DFT results

[PBE] VTi₂WO₈ (No. 47), -1% uniaxial strain along [100]: average DOS within approximately ±0.4 eV of the Fermi level = 0.480 states/eV per atom, spin polarization near E_F = 52.02 %, largest atomic spin magnetic moment = 1.255 μB, strain energy = 1.063 meV/atom, axial stress under uniaxial loading (tensile positive) = -2.822 GPa
[PBEsol] HfCuAl (F-43m): lowest zone-center optical phonon frequency (negative if imaginary) = 215.1 cm-1